First-principles data

We ran r²SCAN with HSE06's shift on amorphous Ge29Sb5Se66 (remark: a learned potential made the glass; this method failed a lab check: Tauc gap, between like materials) and found that its calculated Eg (Tauc) is 1.59 eV.
We ran r²SCAN with HSE06's shift on Ge0.06Si0.11Sb0.47Te0.36 glass (remark: a learned potential made the glass; this method failed a lab check: Tauc gap, between like materials) and found that its calculated Eg (Tauc) is 0.503 eV.
When amorphous Si52B28Ge10Mg10 oxide is calculated with r²SCAN with HSE06's shift (remark: a learned potential made the glass), the calculated Eg (Tauc) is 6.19 eV and the n at 633 nm is 1.485.
When Al0.4Si0.25P0.2Ti0.15O1.9 glass is calculated with r²SCAN with HSE06's shift (remark: a learned potential made the glass), the calculated Eg (Tauc) is 4.74 eV and the n at 633 nm is 1.622.
When silicon calcium yttrium oxynitride glass (Ca/(Si+Ca+Y) = 0.32, Y/(Si+Ca+Y) = 0.05, N/(N+O) = 0.47) is calculated with r²SCAN with HSE06's shift (remark: a learned potential made the glass), the calculated Eg (Tauc) is 4.80 eV and the n at 633 nm is 1.860.
We ran r²SCAN with HSE06's shift on amorphous La61Al39 oxynitride with 15% N (remark: a learned potential made the glass) and found that its calculated Eg (Tauc) is 3.86 eV and its n at 633 nm is 2.040.
We ran r²SCAN with HSE06's shift on silicon aluminum yttrium oxynitride glass (Al/(Si+Al+Y) = 0.31, Y/(Si+Al+Y) = 0.05, N/(N+O) = 0.58) (remark: a learned potential made the glass) and found that its calculated Eg (Tauc) is 4.84 eV and its n at 633 nm is 1.889.
We ran r²SCAN with HSE06's shift on amorphous Si73Al27 oxynitride with 44% N (remark: a learned potential made the glass) and found that its calculated Eg (Tauc) is 5.22 eV and its n at 633 nm is 1.785.
When Ga0.5Sn0.5O1.75 glass is calculated with r²SCAN with HSE06's shift (remark: a learned potential made the glass), the calculated Eg (Tauc) is 2.59 eV and the n at 633 nm is 2.005.
When Nb0.87Zr0.13O2.43 glass is calculated with r²SCAN with HSE06's shift (remark: a learned potential made the glass), the calculated Eg (Tauc) is 4.10 eV.
When Al0.48Zr0.31La0.21O1.66 glass is calculated with r²SCAN with HSE06's shift (remark: a learned potential made the glass), the calculated Eg (Tauc) is 5.46 eV and the n at 633 nm is 1.941.
We ran r²SCAN with HSE06's shift on Al0.87Si0.13O1.57 glass (remark: a learned potential made the glass) and found that its calculated Eg (Tauc) is 5.77 eV and its n at 633 nm is 1.651.
We ran r²SCAN with HSE06's shift on Si0.67Al0.25Ti0.08O1.88 glass (remark: a learned potential made the glass) and found that its calculated Eg (Tauc) is 4.43 eV and its n at 633 nm is 1.537.
We ran r²SCAN with HSE06's shift on Ge–As–Te glass (20 at.% Ge, 50 at.% As and 30 at.% Te) (remark: a learned potential made the glass; this method failed a lab check: Tauc gap, between like materials) and found that its calculated Eg (Tauc) is 0.631 eV.
When Al0.52La0.36Zr0.12O1.56 glass is calculated with r²SCAN with HSE06's shift (remark: a learned potential made the glass), the calculated Eg (Tauc) is 5.70 eV and the n at 633 nm is 1.886.
When Sn0.13Ge0.13Si0.11Te0.63 glass is calculated with r²SCAN with HSE06's shift (remark: a learned potential made the glass; this method failed a lab check: Tauc gap, between like materials), the calculated Eg (Tauc) is 0.426 eV.